First-principles data

Within ωB97M-V//r²SCAN+rVV10, an inhibitor layer of octylphosphonic acid (bound by OctPO3H2 + OH* → PC8H18O3* + H2O) on amorphous SiO2 with 4.1 OH per nm² (1.45 nm² cell) (remark: r2SCAN+rVV10 missed its lab check on layers' densities and losses; one patch of a glass that a learned potential made; the slab has a lower form) is found to have a saturation coverage θ_sat (filled until no sites remain or further molecules gain over 0.6 eV less than the first) of 4.1 molecules per nm².